DFT results

## β-Si₃N₄, substitutional Bi impurity at the Si site, charge 0, spin 1/2, about Cs symmetry, nucleus: Bi with 4 N at 2.09 to 2.11 Å, part of the defect, 2.11 Å from the atom with the most spin
HSE06 results
remark: this charge is never the stable one; the isotropic part lacks core polarization
principal ²⁰⁹Bi hyperfine value (smallest in size): 24802 MHz
principal ²⁰⁹Bi hyperfine value (middle in size): 24882 MHz
principal ²⁰⁹Bi hyperfine value (largest in size): 24954 MHz